Simulation summary

Crystal, Symmetry, Theory, Remark, Maximum zone-center phonon frequency (no LO-TO splitting) [cm⁻¹]
RbBrF, I4/mmm, AM05, without LO-TO splitting, 297